DFT results

RPBE ΔSCF on r2SCAN+rVV10 geometries predicts that a surface Pd atom (bonded to H and 9 Pd; level with the adsorbate-free surface's top heavy atom; one of 3 alike) beside reacted SiHMe3 (split into C3H9Si (on Pd) and H (on Pd)) on Pd(111) (clean surface) (adsorbate coverage of 0.95 per nm²) (remark: its lab check passed, but had no case like this; other products may be lower) has a binding energy of the Pd 3d5/2 photoemission line (zero at the Fermi level, calibrated using one measured line) of 335.05 eV and a ΔBE(Pd 3d5/2) vs. the substrate peak of -0.03 eV.